Simulation summary

wurtzite AlN (P63mc), Au on Al's site, charge 0, spin 1, about C1 symmetry, nucleus: Al with 4 N at 1.87 to 1.90 Å, 3.14 Å from the atom with the most spin by HSE06 → ²⁷Al quadrupolar coupling constant 3.10 MHz, η$_{EFG}$ 0.39, ∫(ρ↑ − ρ↓) dV over the atom's Voronoi cell 0.001 electrons, N$_{s}$↑ − N$_{s}$↓ in the atom's PAW sphere -0.001 electrons, atomic p spin population ρ$_{p}$ (PAW sphere) -0.002 electrons, N$_{d}$↑ − N$_{d}$↓ in the atom's PAW sphere 0.002 electrons
alpha-alumina, defect pair of Ga at the Al position and La at the Al position, charge +1, spin 1/2, about C1 symmetry, nucleus: Al with 6 O at 1.79 to 2.04 Å, 2.0 Å from the atom with the most spin by HSE06 → ²⁷Al quadrupolar coupling constant 5.48 MHz, η$_{EFG}$ 0.65, ∫(ρ↑ − ρ↓) dV over the atom's Voronoi cell -0.007 electrons, N$_{s}$↑ − N$_{s}$↓ in the atom's PAW sphere -0.002 electrons, atomic p spin population ρ$_{p}$ (PAW sphere) -0.003 electrons, N$_{d}$↑ − N$_{d}$↓ in the atom's PAW sphere -0.002 electrons
4H-SiC (P63mc), Al on Si's site next to Cl on C's site, 4H polytype, charge +1, spin 1/2, on the hexagonal site of C and the hexagonal site of Si, about Cs symmetry, nucleus: Al with 3 C at 1.91 Å and 1 Cl at 2.30 Å, part of the defect, 3.88 Å from the atom with the most spin by HSE06 → ²⁷Al quadrupolar coupling constant 29.4 MHz, η$_{EFG}$ 0.02, ∫(ρ↑ − ρ↓) dV over the atom's Voronoi cell 0.000 electrons
α-quartz GeO2 (P3121), Al on Ge's site next to Al on Ge's site, charge -1, spin 1/2, about C1 symmetry, nucleus: Al with 4 O at 1.72 to 1.83 Å, part of the defect, 1.83 Å from the atom with the most spin, mean of 2 alike by r2SCAN on HSE06 geometries → ²⁷Al quadrupolar coupling constant 9.12 MHz, ∫(ρ↑ − ρ↓) dV over the atom's Voronoi cell -0.008 electrons
HZO (#7), defect pair of Al at the Hf position and W at the Hf position, polar orthorhombic phase, Hf and Zr in alternate (001) planes, charge -1, spin 1, about C1 symmetry, nucleus: Al with 6 O at 1.89 to 2.13 Å, part of the defect, 3.72 Å from the atom with the most spin by PBEsol on HSE06 geometries → ²⁷Al quadrupolar coupling constant 2.37 MHz, ∫(ρ↑ − ρ↓) dV over the atom's Voronoi cell 0.004 electrons
wurtzite gallium nitride (#186), defect pair of Al at the Ga position and B at the Ga position, charge +1, spin 1/2, about Cs symmetry, nucleus: Al with 4 N at 1.88 to 1.89 Å, part of the defect, 1.89 Å from the atom with the most spin by PBEsol on HSE06 geometries → ²⁷Al quadrupolar coupling constant 3.64 MHz, ∫(ρ↑ − ρ↓) dV over the atom's Voronoi cell 0.001 electrons